| Formula | Space group | Theory | V/N [Å³/atom] |
|---|---|---|---|
| Ca<sub>5</sub>Pt<sub>2</sub>Bi | I4/mcm | DFT-r2SCAN | 28.2 |
| Y<sub>2</sub>MnSnO<sub>6</sub> | R3 | r2SCAN+U | 13.1 |
| NaAg2CeCl6 | P21/c | r2SCAN+U | 25.6 |
| Y<sub>2</sub>InTe<sub>4</sub> | Fd-3m | r2SCAN+rVV10 | 36.1 |
| Sr2SiO4 | P21/m | DFT-r2SCAN | 14.3 |
| Ca<sub>2</sub>Pt<sub>5</sub>Ga<sub>4</sub> | Fmmm | DFT-r2SCAN | 18.8 |
| SrCaCdAsP | Cmc2<sub>1</sub> | r2SCAN+rVV10 | 25.4 |
| Ag3MnI2Cl6 | C2/m | r2SCAN+U+rVV10 | 24.9 |
| Tl3Cr2HfS6 | C2/m | DFT-r2SCAN | 22.0 |
| Sc<sub>6</sub>Mg<sub>5</sub>Sb | Cmmm | DFT-r2SCAN | 22.8 |
| MoNi<sub>2</sub>B<sub>4</sub> | Immm | DFT-r2SCAN | 8.3 |
| RhPtSn<sub>2</sub> | P-3m1 | DFT-r2SCAN | 19.6 |
| Ag<sub>3</sub>PdBr<sub>7</sub> | Cm | r2SCAN+rVV10 | 27.7 |
| Rb<sub>3</sub>Er(PO<sub>4</sub>)<sub>2</sub> | P-3m1 | DFT-r2SCAN | 16.1 |
| C<sub>14</sub>H<sub>15</sub>BrN<sub>2</sub>O<sub>2</sub> | C2 | r2SCAN+rVV10 | 9.6 |
| ThBrCl<sub>3</sub> | Cmcm | r2SCAN+rVV10 | 32.9 |